DFT results

With DFT (PBEsol), we obtain for Cu6TaNbSe8 (P-42m, no. 111) a directionally averaged hole effective mass (harmonic mean) of 0.584 mₑ.

With r2SCAN+D3(BJ), we obtain for InGa3Se3S (P3m1, no. 156) ((0001) plane strained biaxially by +2%, remaining dimensions unchanged) a directionally averaged hole effective mass (harmonic mean) of 0.334 mₑ, an E_strained − E_unstrained of 6.988 meV/atom and a half-trace of the in-plane stress tensor (compression negative) of 2.259 GPa.

Calculations on GeTi2O6 (C2, no. 5) with DFT (PBEsol) (remark: doubtful) yield a directionally averaged hole effective mass (harmonic mean) of 2.714 mₑ.

With DFT (PBE), we obtain for Ba2SnTiO6 (Fm-3m, no. 225) (-3% [110] uniaxial strain) (remark: doubtful) a directionally averaged hole effective mass (harmonic mean) of 1.109 mₑ.

Calculations on NaLiH2 (P4/mmm, no. 123) (-1% (001) biaxial strain) with DFT (PBE) yield a directionally averaged hole effective mass (harmonic mean) of 0.680 mₑ, an E_strained − E_unstrained of 0.472 meV/atom and a half-trace of the in-plane stress tensor (compression negative) of -0.677 GPa.

Calculations on InGaO3 (P6_3/mmc, no. 194) (-1.6% (0001) biaxial strain) with DFT-LDA yield a directionally averaged hole effective mass (harmonic mean) of 1.732 mₑ, an E_strained − E_unstrained of 6.267 meV/atom and a half-trace of the in-plane stress tensor (compression negative) of -5.783 GPa.

With r2SCAN meta-GGA, we obtain for HfZr3O8 (Pmm2, no. 25) (+1.6% (100) biaxial strain) a directionally averaged hole effective mass (harmonic mean) of 1.299 mₑ, an E_strained − E_unstrained of 4.583 meV/atom and a half-trace of the in-plane stress tensor (compression negative) of 4.206 GPa.

With DFT-LDA, we obtain for Li2TaSbO6 (R3, no. 146) a directionally averaged hole effective mass (harmonic mean) of 2.011 mₑ.

With WC, we obtain for SnSi3O8 (Fmm2, no. 42) (P = 2 GPa) (remark: doubtful) a directionally averaged hole effective mass (harmonic mean) of 1.892 mₑ.

With PBE+D3(BJ), we obtain for CdZn3O4 (Cm, no. 8) (-1% [100] uniaxial strain) a directionally averaged hole effective mass (harmonic mean) of 0.315 mₑ.

With LAK, we obtain for BaSrZrTiO6 (Pmm2, no. 25) (-0.8% [001] uniaxial strain) a directionally averaged hole effective mass (harmonic mean) of 1.383 mₑ.

Calculations on AgSbS2 (R3m) with DFT (PBE) yield a directionally averaged hole effective mass (harmonic mean) of 0.650 mₑ, a G_Hill of 14.14 GPa, a polycrystalline Young's modulus (Hill) of 38.96 GPa, a C11 of 70.90 GPa and a C12 of 33.37 GPa.

Calculations on Ba3In2O3Se3 (Imm2, no. 44) (at the lattice parameters of Ba3In2O3S3) with DFT (PBEsol) (remark: doubtful) yield a directionally averaged hole effective mass (harmonic mean) of 0.544 mₑ.

With DFT (PBE), we obtain for KInTe2 (I4/mcm, no. 140) (+4.5% (110) biaxial strain) a directionally averaged hole effective mass (harmonic mean) of 0.688 mₑ, an E_strained − E_unstrained of 15.72 meV/atom and a half-trace of the in-plane stress tensor (compression negative) of 1.451 GPa.

With DFT (PBE), we obtain for SrHfO3 (Cmcm) (-0.5% uniaxial strain along [100]) (remark: doubtful) a directionally averaged hole effective mass (harmonic mean) of 1.843 mₑ.

With DFT (PBEsol), we obtain for a free-standing 2D crystal of Sn2GeSe6 (+6% in-plane biaxial strain) a directionally averaged hole effective mass (harmonic mean) of 0.392 mₑ, an E_strained − E_unstrained of 66.58 meV/atom and a mean in-plane 2D stress (positive = tensile) of 3.846 N/m.

With DFT-LDA, we obtain for CdHgZr2S6 (R32, no. 155) (remark: doubtful) a directionally averaged hole effective mass (harmonic mean) of 0.831 mₑ.

Calculations on WMo3S8 (P-6m2, no. 187) with rVV10 yield a directionally averaged hole effective mass (harmonic mean) of 0.789 mₑ, a G_Hill of 36.52 GPa, a polycrystalline Young's modulus (Hill) of 90.60 GPa, a C11 of 211.3 GPa and a C12 of 54.62 GPa.

Calculations on NaLaHfZrO6 (F-43m, no. 216) with DFT (PBE) (remark: doubtful) yield a directionally averaged hole effective mass (harmonic mean) of 1.512 mₑ.

Calculations on BaSrTi2O6 (Cm) (+3% shear strain between [100] and [010]) with optB86b-vdW (remark: doubtful) yield a directionally averaged hole effective mass (harmonic mean) of 1.238 mₑ.

Calculations on B6PN5 (P31m, no. 157) with r2SCAN meta-GGA yield a directionally averaged hole effective mass (harmonic mean) of 0.629 mₑ.

With WC, we obtain for AgNO3 (R3m, no. 160) a directionally averaged hole effective mass (harmonic mean) of 2.086 mₑ.

With DFT (PBEsol), we obtain for MgIr2O4 (Fd-3m, no. 227) (remark: doubtful) a directionally averaged hole effective mass (harmonic mean) of 5.657 mₑ.

Calculations on GaBAsSb (R3m, no. 160) with DFT (PBE) yield a directionally averaged hole effective mass (harmonic mean) of 0.130 mₑ.